| Compound | Space group | System | Theory | Remark | Isotropic ¹³C hyperfine coupling constant [MHz] | b(¹³C) (where A∥ = a + 2b) [MHz] |
|---|---|---|---|---|---|---|
| 4H-SiC | P63mc | F on C's site next to N on C's site, 4H polytype, charge -1, spin 1/2, on the hexagonal site of C and the quasi-cubic site of C, about C1 symmetry, nucleus: C with 4 Si at 1.85 to 1.92 Å, 3.68 Å from the atom with the most spin | r2SCAN on HSE06 geometries | in a test radical the isotropic part was over 25% off the all-electron value | 22.2 | 2.24 |